Simulation summary

When AuInSTe (space group Cc, #9) is calculated with MACE-MPA-0 (machine-learned potential), the shear modulus (VRH average) is 7.72 GPa, the Hill-averaged Young's modulus is 19.14 GPa, the Poisson's ratio ν_H in the Hill approximation is 0.240, the speed of sound (longitudinal, polycrystalline) is 1.905 km s⁻¹, the aggregate shear-wave velocity V_S is 1.114 km s⁻¹ and the θ_D from the mean sound velocity is 116.5 K.